r2SCAN meta-GGA gives an In atom (bonded to 5 O; 2.98 Å from the defect) at interstitial H (charge -1; as a hydroxyl; nearest metals In at 2.6 Å, In at 2.7 Å, Ga at 2.8 Å, In at 2.8 Å and In at 3.0 Å) in amorphous phase of InGaZnO₄ (270 K/ps quench) (remark: not checked against measurements; a learned potential made the glass; metals trap two of the electrons, and in HSE06 such forms are almost never as stable as charge +1; includes a lasting rearrangement of the glass; without the cell's charged background, about 0.2 eV higher per unit of positive charge; with the core hole its sign may differ) an In 1s binding energy shift in the initial-state approximation, relative to the In mean in the pristine film of 0.43 eV and an initial-state In 1s core-level binding energy shift relative to the same atom in the defect-free structure of 0.15 eV.